DFT results

mixed H/Cl-terminated Si(100)-(2×1) made by exchanging 6.8 H per nm² for Cl on dimers fully capped with one H per dimer atom, one impact of a neutral 25 eV Ar atom, incident at 0° to the surface normal, trajectory 1.95 Å from Cl (height 1.9 Å above the top) and 1.23 Å from Si (depth 2.5 Å below the top), 0 K slab, snapshot at peak projectile force by r2SCAN molecular dynamics (remark: one trajectory, not a mean) → force on the incident particle 19.1 eV/Å, d(projectile–nearest Si) 1.70 Å, depth of the projectile relative to the highest host atom (positive below, negative above) 1.03 Å, kinetic energy (KE) of the impinging particle 4.94 eV
(2×1) O overlayer of 0.5 ML coverage on Mo(110), O in threefold hollows, one impact of a neutral 50 eV Ar atom, incident along the normal, on a line that passes 0.97 Å from Mo 0.1 Å below the top and 1.70 Å from Mo at the top, slab at 0 K, at the moment of the greatest force on the projectile by r2SCAN molecular dynamics (remark: one trajectory, not a mean) → force on the incident particle 70.0 eV/Å, d(projectile–nearest Mo) 1.49 Å, depth of the projectile relative to the highest host atom (positive below, negative above) -0.89 Å, kinetic energy (KE) of the impinging particle 22.59 eV
free sheet of graphene, one impact of a neutral 25 eV Ar atom, incident along the normal, aimed at a point 0.1 Å from the highest C atom, on a line that passes 0.10 Å from C at the top and 1.36 Å from C at the top, slab at 0 K, at the moment of the greatest force on the projectile by r2SCAN molecular dynamics (remark: one trajectory, not a mean) → force on the incident particle 22.0 eV/Å, d(projectile–nearest C) 1.54 Å, depth of the projectile relative to the highest host atom (positive below, negative above) -1.24 Å, kinetic energy (KE) of the impinging particle 8.95 eV
bare (100) face of Si0.5Ge0.5 reconstructed into a p(2×2) pattern of tilted dimers, one impact of a neutral 5 eV H atom, incident along the normal, aimed at a point 0.1 Å from the highest Si atom, on a line that passes 0.10 Å from Si 0.9 Å below the top and 1.97 Å from Ge 3.1 Å below the top, slab at 0 K, at the moment of the greatest force on the projectile by r2SCAN molecular dynamics (remark: one trajectory, not a mean) → force on the incident particle 35.0 eV/Å, d(projectile–nearest Si) 0.95 Å, depth of the projectile relative to the highest host atom (positive below, negative above) -0.02 Å, kinetic energy (KE) of the impinging particle 0.26 eV
clean MgO(100) surface, one impact of a neutral 5 eV H atom, incident along the normal, aimed at a point 0.1 Å from the highest Mg atom, on a line that passes 0.10 Å from Mg at the top and 0.09 Å from O 2.1 Å below the top, slab at 0 K, at the moment of the greatest force on the projectile by r2SCAN molecular dynamics (remark: one trajectory, not a mean) → force on the incident particle 19.0 eV/Å, d(projectile–nearest Mg) 1.09 Å, depth of the projectile relative to the highest host atom (positive below, negative above) -1.02 Å, kinetic energy (KE) of the impinging particle 0.09 eV
amorphous Al2O3 with fluorine, reconstructed, one impact of a neutral 25 eV Ar atom, 0 K slab, normal-incidence trajectory whose line lies 0.41 Å from Al 1.6 Å under the top and 1.94 Å from O 0.8 Å under the top, taken at the projectile's force maximum by r2SCAN molecular dynamics (remark: one trajectory, not a mean; a learned potential made the glass) → force on the incident particle 41.9 eV/Å, d(projectile–nearest Al) 1.54 Å, depth of the projectile relative to the highest host atom (positive below, negative above) 0.22 Å, kinetic energy (KE) of the impinging particle 7.70 eV
bare (100) face of Al, one impact of a neutral 50 eV Ar atom, arriving at 90° to the surface plane, directed at a point 0.1 Å from the highest aluminum atom, line of approach 0.10 Å from top Al and 1.90 Å from Al 2.1 Å down from the top, target at 0 K, as the force on the impinging particle reaches its maximum by r2SCAN molecular dynamics (remark: one trajectory, not a mean) → force on the incident particle 82.4 eV/Å, d(projectile–nearest Al) 1.34 Å, kinetic energy (KE) of the impinging particle 20.02 eV
clean β-Si3N4 (0001) surface after reconstruction, one impact of a neutral 25 eV Br atom, incident along the normal, aimed at a point 0.1 Å from the highest Si atom, on a line that passes 0.10 Å from Si 0.6 Å below the top and 1.66 Å from N at the top, slab at 0 K, at the moment of the greatest force on the projectile by r2SCAN molecular dynamics (remark: one trajectory, not a mean) → force on the incident particle 42.2 eV/Å, d(projectile–nearest Si) 1.61 Å, depth of the projectile relative to the highest host atom (positive below, negative above) -0.95 Å, kinetic energy (KE) of the impinging particle 11.60 eV